With LAK on r2SCAN geometries, we obtain for a Ga atom (bonded to 4 O; 3.29 Å from the defect) at an O vacancy holding two H (charge +2; as one H on metal and a hydroxyl; the missing O was bonded to 2 In and 1 Ga; nearest metals Ga at 1.7 Å, In at 2.0 Å, In at 2.4 Å, Ga at 3.3 Å and Zn at 3.8 Å) in InGaZnO₄ (amorphous, low density, 4.75 g/cm³) (remark: such values missed their lab check; a learned potential made the glass) a quadrupole coupling C_Q of ⁷¹Ga of 33.5 MHz.